{"formula": "Ca3Ru2O7", "sg": "Cmc21", "case": "(100) surface", "xc": "r2SCAN meta-GGA", "molecular H2 adsorption energy (DFT, r2SCAN) [eV]": -0.11}
{"formula": "(010)-oriented Mg2HgTe3 surface", "sg": "Cc", "xc": "r2SCAN meta-GGA", "molecular H2 adsorption energy (DFT, r2SCAN) [eV]": -0.09}
{"formula": "(100)-oriented MgGa2SnAs4 surface", "sg": "I-4", "xc": "r2SCAN meta-GGA", "molecular H2 adsorption energy (DFT, r2SCAN) [eV]": -0.10}
{"formula": "(010)-oriented Ag2CdSnSe3S surface", "sg": "Cm", "xc": "r2SCAN meta-GGA", "molecular H2 adsorption energy (DFT, r2SCAN) [eV]": -0.08}
{"formula": "(001)-oriented DySe2 surface", "sg": "P4/nmm", "xc": "r2SCAN meta-GGA", "molecular H2 adsorption energy (DFT, r2SCAN) [eV]": -0.10}
{"formula": "(110)-oriented Y2Ru2O7 surface", "sg": "Fd-3m", "xc": "r2SCAN meta-GGA", "molecular H2 adsorption energy (DFT, r2SCAN) [eV]": -0.47}
{"formula": "Bi2(SeO3)2(SeO4)", "sg": "C2/c", "case": "(110) face", "xc": "r2SCAN meta-GGA", "molecular H2 adsorption energy (DFT, r2SCAN) [eV]": -0.06}
{"formula": "(10-11)-oriented Ca3Cu2Al7 surface", "sg": "R-3m", "xc": "r2SCAN meta-GGA", "molecular H2 adsorption energy (DFT, r2SCAN) [eV]": -0.10}
{"formula": "(10-17)-oriented Hf2Ta2C3 surface", "sg": "R-3m", "xc": "r2SCAN meta-GGA", "molecular H2 adsorption energy (DFT, r2SCAN) [eV]": -0.24}
{"formula": "(104)-oriented Ni4Zn3Si surface", "sg": "P4/mmm", "xc": "r2SCAN meta-GGA", "molecular H2 adsorption energy (DFT, r2SCAN) [eV]": -0.39}
{"formula": "(31-2)-oriented Sc4Se3S2 surface", "sg": "C2/m", "xc": "r2SCAN meta-GGA", "molecular H2 adsorption energy (DFT, r2SCAN) [eV]": -0.19}
{"formula": "(010)-oriented Sc3SbTe2 surface", "sg": "Immm", "xc": "r2SCAN meta-GGA", "molecular H2 adsorption energy (DFT, r2SCAN) [eV]": -0.19}
{"formula": "Ce7Ti4O6Se12", "sg": "Cm", "case": "(201) surface", "xc": "r2SCAN meta-GGA", "molecular H2 adsorption energy (DFT, r2SCAN) [eV]": -0.17}
{"formula": "(001)-oriented NbPd6Ag surface", "sg": "Cmmm", "xc": "r2SCAN meta-GGA", "molecular H2 adsorption energy (DFT, r2SCAN) [eV]": -0.13}
{"formula": "(11-20)-oriented rhombohedral LiNbO3 surface", "sg": "R3c", "xc": "r2SCAN meta-GGA", "molecular H2 adsorption energy (DFT, r2SCAN) [eV]": -0.14}
{"formula": "(001)-oriented Sc5SbTe4 surface", "sg": "I4/m", "xc": "r2SCAN meta-GGA", "molecular H2 adsorption energy (DFT, r2SCAN) [eV]": -0.20}
{"formula": "La3SbSe2", "sg": "Immm", "case": "(010) surface", "xc": "r2SCAN meta-GGA", "molecular H2 adsorption energy (DFT, r2SCAN) [eV]": -0.14}
{"formula": "ZrGaGe", "sg": "Cmcm", "case": "(010) surface", "xc": "r2SCAN meta-GGA", "molecular H2 adsorption energy (DFT, r2SCAN) [eV]": -0.28}
{"formula": "(20-1)-oriented Ho3Cu7Si4 surface", "sg": "C2/m", "xc": "r2SCAN meta-GGA", "molecular H2 adsorption energy (DFT, r2SCAN) [eV]": -0.16}
{"formula": "(11-20)-oriented ordered Hg0.2Cd0.8S surface", "sg": "R3m", "xc": "r2SCAN meta-GGA", "molecular H2 adsorption energy (DFT, r2SCAN) [eV]": -0.07}
{"formula": "(210)-oriented HfTaGe surface", "sg": "Pnma", "xc": "r2SCAN meta-GGA", "molecular H2 adsorption energy (DFT, r2SCAN) [eV]": -0.66}
{"formula": "(110)-oriented NaInSe2 surface", "sg": "I-42d", "xc": "r2SCAN meta-GGA", "molecular H2 adsorption energy (DFT, r2SCAN) [eV]": -0.09}
{"formula": "(110)-oriented chalcopyrite-type ZnSiP2 surface", "xc": "r2SCAN meta-GGA", "molecular H2 adsorption energy (DFT, r2SCAN) [eV]": -0.06}
{"formula": "(010)-oriented orthorhombic CaVO3 surface", "xc": "r2SCAN meta-GGA", "molecular H2 adsorption energy (DFT, r2SCAN) [eV]": -0.11}